First-principles data

Within r2SCAN+rVV10, the reaction Ru(cymene)(chd) → RuC16H20* + H* + H* (in which further bonds part too; Ru(cymene)(chd) = (1,3-cyclohexadiene)(p-cymene)ruthenium) on bare W(110) (1.13 nm² cell) (remark: this method missed its lab check on barriers; from a constrained structure, not a true saddle) is found to have a saddle-point energy relative to the isolated reactants of -3.88 eV.